SnHg2TeSSe [P2_1, No. 4] by SCAN+rVV10 → theoretical bandgap 0.91 eV
ordered Al0.5Ga1.5Te3 [P1, No. 1] by r²SCAN → mean atomic volume 32.4 Å³/atom
BaScF5 [P4/mmm, No. 123] by PET-MAD-S 1.6 (machine-learned potential) → mean atomic volume 12.9 Å³/atom
Cu4TiS4 [I-42m, No. 121] by BLYP → mean atomic volume 18.9 Å³/atom